Calculated properties

r²SCAN+rVV10 predicts that the neutral S vacancy (V_S) in AlCuTeS (space group Cc) has a change in net magnetic moment per vacancy of 0.00 Bohr magnetons.
r2SCAN meta-GGA predicts that VTi2O5 (space group Cmcm) has a maximum magnetic moment on an individual atom of 1.73 Bohr magnetons, a magnetization of 0.00 T, an absolute DOS spin polarization at E_F of 0.00 % and a min(E_non-FM) − E_FM of -5 meV per magnetic atom.
r2SCAN meta-GGA predicts that CuPt2 (space group C2/m) has a density ρ of 17.69 g/cc, a signed distance to the hull of all other phases (positive above) of 14 meV/atom, a cohesive energy of 5.23 eV/atom and a total DOS at the Fermi energy of 0.72 per eV per atom.
an optimally tuned hybrid (PBE-based, with a spin-orbit correction) gives BiAsO4 (space group I41/a) a calculated difference between the minimum direct gap and the fundamental gap with the optimally tuned hybrid functional of 0.15 eV.
r2SCAN meta-GGA predicts that Zn3SeS2 (010) (space group Cc) has an IP of 6.20 eV.
DFT (PBEsol) predicts that the (001) surface of V2Cr2C3 (space group C2/m) (no spin) has a surface energy γ of 2.66 J m-2.
HSE06 hybrid DFT gives Sr4Ba3O7 (space group Immm) a calculated min. direct gap of 3.86 eV.
HSEsol predicts that Cu8Mg4Ge4Te15S (space group Cm) has a volume per atom of 27.1 A^3/atom.